| compound | symmetry | theory | result |
|---|---|---|---|
| VFeZn2 | I4/mmm | r²SCAN | nearest-neighbour bond length d(V–Fe) 2.49 angstrom; nearest-neighbour bond length d(Fe–Zn) 2.55 angstrom; shortest Zn–Zn distance 2.61 angstrom |
| Ba₂RhPdGe | No. 129 | r²SCAN | nearest-neighbour bond length d(Rh–Ge) 2.49 angstrom; nearest-neighbour bond length d(Ba–Pd) 3.10 angstrom |
| Na₂BaOsO₅ | No. 71 | r²SCAN | nearest-neighbour bond length d(Os–O) 1.90 angstrom; nearest-neighbour bond length d(Na–O) 2.34 angstrom; nearest-neighbour bond length d(Ba–O) 2.82 angstrom |
| Ba₅Si₂N₆ | No. 19 | r²SCAN | nearest-neighbour bond length d(Si–N) 1.75 angstrom; nearest-neighbour bond length d(Ba–N) 2.61 angstrom |
| La₂Rh₄IrSb₃ | No. 115 | r²SCAN | nearest-neighbour bond length d(Rh–Ir) 2.57 angstrom; nearest-neighbour bond length d(Rh–Sb) 2.57 angstrom; nearest-neighbour bond length d(La–Sb) 3.41 angstrom |
| NbVMoFe | No. 216 | r²SCAN | nearest-neighbour bond length d(Nb–Fe) 2.67 angstrom; nearest-neighbour bond length d(V–Mo) 2.67 angstrom |
| LaPdCuSn₂ | No. 11 | r²SCAN | nearest-neighbour bond length d(Cu–Sn) 2.60 angstrom; nearest-neighbour bond length d(Pd–Sn) 2.64 angstrom; nearest-neighbour bond length d(La–Cu) 3.24 angstrom |
| C₂₂H₂₀Br₂N₄O₆S₂ | No. 2 | r2SCAN+rVV10 | nearest-neighbour bond length d(H–N) 1.02 angstrom; nearest-neighbour bond length d(C–H) 1.08 angstrom; nearest-neighbour bond length d(O–N) 1.30 angstrom; shortest C–C distance 1.37 angstrom; nearest-neighbour bond length d(O–S) 1.44 angstrom; nearest-neighbour bond length d(C–Br) 1.90 angstrom |
| RhPt₂Al₂ | No. 65 | r²SCAN | nearest-neighbour bond length d(Pt–Al) 2.54 angstrom; nearest-neighbour bond length d(Rh–Al) 2.58 angstrom |
| Ca₂Rh₄ZnGe₃ | No. 115 | r²SCAN | nearest-neighbour bond length d(Rh–Ge) 2.43 angstrom; nearest-neighbour bond length d(Rh–Zn) 2.48 angstrom; nearest-neighbour bond length d(Ca–Rh) 3.19 angstrom |
| TlY(SeO₄)₂ | No. 12 | r²SCAN | nearest-neighbour bond length d(Se–O) 1.61 angstrom; nearest-neighbour bond length d(Y–O) 2.21 angstrom; nearest-neighbour bond length d(Tl–O) 2.96 angstrom |
| vanadium(IV) carbonate | No. 2 | r2SCAN+U+rVV10 | nearest-neighbour bond length d(C–O) 1.26 angstrom; nearest-neighbour bond length d(V–O) 1.87 angstrom |
| C₁₀H₂₆Cl₂N₆NiO₈ | No. 2 | r2SCAN+rVV10 | nearest-neighbour bond length d(H–Cl) 2.12 angstrom |
| Ba3ScSb3 | P21/c | r2SCAN+rVV10 | nearest-neighbour bond length d(Sc–Sb) 2.81 angstrom; nearest-neighbour bond length d(Ba–Sb) 3.42 angstrom |
| Ce₂HS₂F | No. 187 | r²SCAN | nearest-neighbour bond length d(Ce–F) 2.35 angstrom; nearest-neighbour bond length d(Ce–H) 2.35 angstrom; nearest-neighbour bond length d(Ce–S) 3.00 angstrom |
| MnPt₁₅Zn₄ | No. 123 | r²SCAN | nearest-neighbour bond length d(Pt–Zn) 2.74 angstrom; shortest Pt–Pt distance 2.75 angstrom; nearest-neighbour bond length d(Mn–Pt) 2.76 angstrom |
| KGdBeF₆ | No. 11 | r²SCAN | nearest-neighbour bond length d(Be–F) 1.53 angstrom; nearest-neighbour bond length d(Gd–F) 2.28 angstrom; nearest-neighbour bond length d(K–F) 2.74 angstrom |
| RbCuZrTe₃ | No. 11 | r2SCAN+rVV10 | nearest-neighbour bond length d(Cu–Te) 2.60 angstrom; nearest-neighbour bond length d(Zr–Te) 2.83 angstrom; nearest-neighbour bond length d(Rb–Te) 3.56 angstrom |
| Pb₂MnSbO₈ | No. 12 | r²SCAN | nearest-neighbour bond length d(Mn–O) 1.93 angstrom; nearest-neighbour bond length d(Sb–O) 1.97 angstrom; nearest-neighbour bond length d(Pb–O) 2.15 angstrom |
| LiTlHg₂S₄ | No. 121 | r2SCAN+rVV10 | nearest-neighbour bond length d(Li–S) 2.41 angstrom; nearest-neighbour bond length d(Hg–S) 2.55 angstrom; nearest-neighbour bond length d(Tl–S) 2.55 angstrom |
| C₁₄H₂₀N₂O₂ | No. 4 | r2SCAN+rVV10 | nearest-neighbour bond length d(H–O) 0.98 angstrom; nearest-neighbour bond length d(C–H) 1.08 angstrom; nearest-neighbour bond length d(C–O) 1.24 angstrom; nearest-neighbour bond length d(C–N) 1.35 angstrom; shortest C–C distance 1.39 angstrom |
| Li₂PaSe₃ | No. 71 | r2SCAN+rVV10 | nearest-neighbour bond length d(Li–Se) 2.80 angstrom; nearest-neighbour bond length d(Pa–Se) 2.84 angstrom |
| MgZr2Pd2 | P42/mnm | r²SCAN | nearest-neighbour bond length d(Zr–Pd) 2.74 angstrom; nearest-neighbour bond length d(Mg–Pd) 2.98 angstrom |
| DyAsSe | Pnma | r²SCAN | shortest As–As distance 2.56 angstrom; nearest-neighbour bond length d(Dy–Se) 2.88 angstrom |
| W₃Fe | No. 65 | r²SCAN | nearest-neighbour bond length d(W–Fe) 2.61 angstrom; shortest W–W distance 2.70 angstrom |
| SrRhIrSn₂ | No. 129 | r²SCAN | nearest-neighbour bond length d(Ir–Sn) 2.63 angstrom; nearest-neighbour bond length d(Rh–Sn) 2.64 angstrom; nearest-neighbour bond length d(Sr–Sn) 3.48 angstrom |
| ZrTi₂NiPd₃As₄ | No. 6 | r²SCAN | nearest-neighbour bond length d(Ni–As) 2.36 angstrom; nearest-neighbour bond length d(Pd–As) 2.45 angstrom; nearest-neighbour bond length d(Ti–As) 2.53 angstrom; nearest-neighbour bond length d(Zr–As) 2.71 angstrom |
| CaCoAs | No. 129 | r²SCAN | nearest-neighbour bond length d(Co–As) 2.48 angstrom; nearest-neighbour bond length d(Ca–As) 2.98 angstrom |
| Y₆GeAs₂Te₃ | No. 12 | r2SCAN+rVV10 | nearest-neighbour bond length d(Y–Ge) 2.86 angstrom; nearest-neighbour bond length d(Y–As) 2.88 angstrom; nearest-neighbour bond length d(Y–Te) 3.12 angstrom |
| Zr₃RhPt₂ZnIn₂ | No. 38 | r²SCAN | nearest-neighbour bond length d(Rh–Zn) 2.57 angstrom; nearest-neighbour bond length d(Pt–Zn) 2.69 angstrom; nearest-neighbour bond length d(Rh–In) 2.70 angstrom; nearest-neighbour bond length d(Zr–Rh) 2.78 angstrom; nearest-neighbour bond length d(Zr–Pt) 2.80 angstrom |
| Na₂PuCl₅ | No. 63 | r2SCAN+U | nearest-neighbour bond length d(Pu–Cl) 2.66 angstrom; nearest-neighbour bond length d(Na–Cl) 2.75 angstrom |
| FeCuSn4 | I4/mcm | r²SCAN | nearest-neighbour bond length d(Fe–Sn) 2.78 angstrom; nearest-neighbour bond length d(Fe–Cu) 2.82 angstrom |